scandium trialuminide (space group Pm-3m), free-standing (100) nanofilm (thickness 3.06 nm), 15 atomic planes, both outermost planes Al, [010] transport at 300 K, from projections onto atom-centered spheres | DFT (r2SCAN) | fraction of the ballistic conductance carried by layer 7 from the top (Al) 3.1 % | G_layer/G_total (ballistic, layer 8 from the top, Al/Sc) 11.2 %
nickel monoaluminide (space group Pm-3m), free-standing (110) nanofilm (thickness 1.82 nm), 9 atomic layers thick, top surface covered by an ordered fluorine overlayer at 8.6 atoms nm⁻², T = 300 K, current ∥ [001], from atomic-sphere projections | DFT (r2SCAN) | G_layer/G_total (ballistic, layer 6 from the top, Al/Ni) 10.6 % | G_layer/G_total (ballistic, layer 7 from the top, Al/Ni) 11.6 % | G_layer/G_total (ballistic, layer 8 from the top, Al/Ni) 11.3 % | G_layer/G_total (ballistic, layer 9 from the top, Al/Ni) 13.0 %
ruthenium (space group P6_3/mmc), free-standing (0001) nanofilm (thickness 1.07 nm), 5 atomic layers thick, top surface covered by an ordered nitrogen overlayer at 7.9 atoms nm⁻², T = 300 K, current ∥ [11-20], from atomic-sphere projections | DFT (r2SCAN) | fraction of the ballistic conductance carried by the adsorbed N atoms 1.5 % | fraction of the ballistic conductance carried by layer 1 from the top 19.4 % | fraction of the ballistic conductance carried by layer 2 from the top 19.2 % | fraction of the ballistic conductance carried by layer 3 from the top 17.6 % | fraction of the ballistic conductance carried by layer 4 from the top 17.0 % | fraction of the ballistic conductance carried by layer 5 from the top 25.3 %
cobalt disilicide (space group Fm-3m), suspended 1.32 nm diameter [110]-oriented nanowire, 41-atom Co14Si27 repeat unit, axial transport at 300 K, atomic-sphere projection | DFT (r2SCAN) (remark: magnetic here, unlike the bulk, perhaps spuriously; functionals differ widely on its moments; its moments gain little, and may vanish with more k-points; another spin state competes) | proportion of the total ballistic conductance G_bal on atoms with reduced coordination 79.0 %